| compound | space group | method | remark | result |
|---|---|---|---|---|
| rhombohedral CsICl2(01-12) on a monoclinic BaBiO3(001) substrate, fit 2 | - | r²SCAN+rVV10 | - | interfacial work of separation 0.258 J m-2; minimum distance across the interface d_min 2.96 Å; interface dipole barrier 2.04 eV |
| hexagonal TaSi2(10-10) on an orthorhombic Ca3SiO(001) substrate | - | r²SCAN+rVV10 | - | minimum distance across the interface d_min 2.62 Å; interface dipole barrier 1.68 eV |
| bcc W(100) on a cubic SrTl(100) substrate, fit 2 | - | r²SCAN+rVV10 | - | interfacial work of separation 2.78 J m-2; minimum distance across the interface d_min 2.81 Å; work function of W minus that of SrTl 0.520 eV |
| bcc W(110) on an orthorhombic Ag2BaSnS4(010) substrate | - | r²SCAN+rVV10 | - | minimum distance across the interface d_min 2.41 Å; interface dipole barrier -0.0268 eV |
| Hf2ZnN(021) surface | Cmcm | r2SCAN | - | E_surf 2.16 J m-2 |
| TiO2(110) (P42/mnm) on a cubic InP(110) substrate | - | r²SCAN+rVV10 | - | interfacial work of separation 0.420 J m-2; minimum distance across the interface d_min 1.61 Å; interface dipole barrier 0.777 eV |
| YMnSi | P4/nmm | r2SCAN | - | strain ε of the best symmetry-retaining coincidence lattice with Si(001) 4.4 %; minimum coincidence cell area A_min on Si(001) (misfit ≤ 2%) 133 Å²; misfit strain ε on Si(001) (optimal simple match with symmetry preserved) 4.4 %; misfit strain for the best simple lattice match to Si(001) 4.4 % |
| antiperovskite Ti3InN(110) on a C15 LuIr2(110) substrate | - | r²SCAN+rVV10 | - | interfacial work of separation 5.75 J m-2; minimum distance across the interface d_min 2.48 Å; work function of Ti3InN minus that of LuIr2 -1.22 eV |
| fergusonite GdNbO4(110) on a trigonal CaZn2As2(10-11) substrate | - | r²SCAN+rVV10 | - | interfacial work of separation 0.827 J m-2; minimum distance across the interface d_min 2.04 Å; interface dipole barrier -1.67 eV |
| Ga0.5In0.5As/In0.5Al0.4375Ga0.0625As interface, strained to GaAs0.375Sb0.625 (001) | - | HSE06 + spin-orbit coupling | - | Ec(In0.5Al0.4375Ga0.0625As) - Ec(In0.5Ga0.5As) 0.416 eV; Ev(In0.5Ga0.5As) - Ev(In0.5Al0.4375Ga0.0625As) 0.242 eV; calculated Eg(In0.5Ga0.5As) 0.551 eV; calculated Eg(In0.5Al0.4375Ga0.0625As) 1.21 eV |
| cubic V3Sb(100) on a tetragonal SnO2(100) substrate | - | r²SCAN+rVV10 | this method failed a lab check: work of separation | interfacial work of separation 3.91 J m-2 |
| AlP0.25As0.75/Ga0.0625Al0.9375As interface, strained to AlAs0.8125P0.1875 (001) | - | HSE06 + spin-orbit coupling | - | Ec(Al0.9375Ga0.0625As) - Ec(AlAs0.75P0.25) 0.118 eV; Ev(AlAs0.75P0.25) - Ev(Al0.9375Ga0.0625As) -0.164 eV; calculated Eg(AlAs0.75P0.25) 1.98 eV; calculated Eg(Al0.9375Ga0.0625As) 1.93 eV |